| Crystal | Symmetry | Functional | Result |
|---|---|---|---|
| Ca2Pt5Be4 | Fmmm, orthorhombic | DFT (r2SCAN) | absorption of a small sphere in water (400 to 700 nm) 20 μm²/μm³; absorption of a small sphere in water (700 to 1350 nm) 3.5 μm²/μm³ |
| Cs6SI2Cl2 | C2/m, monoclinic | r2SCAN+rVV10 shifted to the HSE06 gap | theoretical onset above band gap 0.06 eV; onset of direct absorption at 10 per μm 3.32 eV; direct absorption at 589 nm 0.00 per μm; efficiency of an ideal solar cell 0.5 μm thick by direct absorption 5.7 % |